DFT results

When the gas-phase dissociative electron attachment e⁻ + TeCl(NEtMe) → Te(NEtMe) + Cl⁻ is calculated with PBE0-D3(BJ)//ωB97X-D3(BJ) (remark: not checked against measurements), the reaction threshold energy from thermochemistry at 0 K is -0.77 eV.